Simulation summary

| crystal | system | theory | remark | E − 0.625 E(perovskite BaTiO3) − 0.375 E(perovskite NdAlO3) [meV per formula unit] |
|---|---|---|---|---|
| (Nd, Al) co-substituted perovskite BaTiO3 (3 Nd on Ba sites and 3 Al on Ti sites per 8 formula units) | quasi-random site occupation (one cell), zero-stress geometry | LDA | not checked against measurements | 201.1 |